DFT results

At the r²SCAN+U level, BaVMo2O8 in P-3m1 shows a number of 2p electrons per oxygen atom in filled states of 4.8 and an oxygen 2p band centre (filled states only, valence band top at zero) of -5.20 eV. At the r²SCAN level, Al3 Pd4 Si1 in #146 shows an electronic DOS at the Fermi energy of 0.20 per eV per atom.